First-principles data

When AuGaS2 in I-42d, No. 122 is calculated with SCAN, the calculated smallest direct gap is 0.159 eV.
We ran DFT (PBEsol) on Rb2NaLaF6 in I4/m, No. 87 and found that its volume is 18.5 Å³ per atom.
When K3SeF in Pm-3m, No. 221 (using the K3TeF cell parameters) is calculated with DFT (PBEsol), the elastic constant C44 is 10.33 GPa, the Poisson's ratio (Hill average) is 0.194, the longitudinal speed of sound in a polycrystal is 3.629 km/s, the transverse speed of sound in a polycrystal is 2.236 km/s and the elastic Debye temperature is 240.5 K.
We ran DFT (r2SCAN) on Ti2Ru7 in Fmmm, No. 69 (+1.5% [001] uniaxial strain) and found that its density of states within about 0.2 eV of the Fermi level is 1.209 states/eV per atom, its energy relative to the unstrained cell is 2.229 meV/atom and its uniaxial stress, positive in tension is 3.093 GPa.
We ran PET-OMat-S (machine-learned potential) on Mn5Mo2 in I4/mmm, No. 139 and found that its elastic constant C44 is 78.44 GPa, its Poisson's ratio (Hill average) is 0.297, its longitudinal speed of sound in a polycrystal is 5.127 km/s, its transverse speed of sound in a polycrystal is 2.753 km/s and its elastic Debye temperature is 392.4 K.
We ran DFT (r2SCAN) on Co3AgAl4 in P4/mmm, No. 123 (at 3 gigapascals) and found that its volume is 12.3 Å³ per atom.
When PbZn3SSe3 in Pmm2 is calculated with DFT (r2SCAN) (remark: doubtful), the hole mass (harmonic mean over directions) is 0.707 m_e.
We ran GFN1-xTB (tight binding) on NbMoSe4 in P-3m1 (remark: doubtful: it relaxed to a cell whose proportions differ from the given one's by over 8%) and found that its density of states within about 0.4 eV of the Fermi level is 0.558 states/eV per atom.